Calculations on NaSi3BO8 (P-1) with DFT (r2SCAN) yield a sodium phonon band centre of 168 1/cm, a silicon phonon band centre of 608 1/cm, a boron phonon band centre of 830 1/cm and an oxygen phonon band centre of 550 1/cm. Calculations on hexaboron monoxide (R-3m) with DFT (r2SCAN) (remark: without LO-TO splitting) yield a highest Γ-point phonon frequency of 1152 1/cm. With HSE06 + spin-orbit coupling, we obtain for SnHgCu2Te3Se (Cm) a thermoelectric power of the undoped crystal along its lowest-resistivity direction at room temperature of -118 μV K⁻¹, a thermoelectric power of the undoped crystal along its lowest-resistivity direction at 600 K of -111 μV K⁻¹, a thermoelectric power of the undoped crystal along its lowest-resistivity direction at 900 K of -100 μV K⁻¹, a Seebeck coefficient S of the undoped material at room temperature along the axis of second-highest conductivity of -156 μV K⁻¹, a Seebeck coefficient S of the undoped material at 600 K along the axis of second-highest conductivity of -100 μV K⁻¹ and a Seebeck coefficient S of the undoped material at 900 K along the axis of second-highest conductivity of -80 μV K⁻¹. Calculations on gallium orthotantalate (C2/m) with DFT (r2SCAN) yield a square root of the per-axis mean-square displacement (MSD) of Ga at 298 K of 0.072 Å, a square root of the per-axis mean-square displacement (MSD) of Ta at 298 K of 0.060 Å and a square root of the per-axis mean-square displacement (MSD) of O at 298 K of 0.086 Å.